Simulation summary

* AlPSZn (space group R3m): r2SCAN meta-GGA rms displacement at 298 K (S, c) 0.081 Å, rms displacement at 298 K (S, perpendicular to c) 0.089 Å
* Cu2BeSnS4 (space group I-42m): r2SCAN meta-GGA rms displacement at 298 K (Cu, c) 0.117 Å, rms displacement at 298 K (Cu, perpendicular to c) 0.120 Å, rms displacement at 298 K (Be, c) 0.100 Å, rms displacement at 298 K (Be, perpendicular to c) 0.099 Å, rms displacement at 298 K (Sn, c) 0.092 Å, rms displacement at 298 K (Sn, perpendicular to c) 0.087 Å
* S3ScY (space group Pnma): r2SCAN meta-GGA rms displacement at 298 K (Y, a) 0.113 Å, rms displacement at 298 K (Y, b) 0.074 Å, rms displacement at 298 K (Y, c) 0.085 Å, rms displacement at 298 K (Sc, a) 0.117 Å, rms displacement at 298 K (Sc, b) 0.078 Å, rms displacement at 298 K (Sc, c) 0.083 Å
* grossite Al4CaO7: r2SCAN meta-GGA rms displacement at 298 K (O, a) 0.090 Å, rms displacement at 298 K (O, b) 0.085 Å, rms displacement at 298 K (O, c) 0.085 Å